Calculated properties

formula	symmetry	system	method	result
tetragonal TiPdIrAu	I-4m2, #119	-	SevenNet-0 (machine-learned potential)	G$_{Hill}$ 41.49 GPa; E$_{Hill}$ 116.5 GPa; elastic stiffness coefficient c$_{11}$ 239.0 GPa; elastic stiffness coefficient c$_{12}$ 194.3 GPa; elastic stiffness coefficient c$_{13}$ 182.9 GPa; elastic stiffness coefficient c$_{33}$ 218.2 GPa
trigonal Al$_3$N$_2$P	P3m1, #156	sheared by +4.5% between the [0001] and [11-20] axes	r²SCAN-L	N(E) within ~0.4 eV of E$_F$ 0.036 states/eV per atom; E(ε) − E(0) 5.568 meV/atom; shearing stress 3.001 GPa
GeSi6C	R3m	at 5 GPa	SCAN	theoretical E$_g$ 0.00 eV
trigonal Li$_3$Lu$_2$ScS$_6$	P-31m, #162	-	PBEsol	effective mass of electrons 0.55 m_0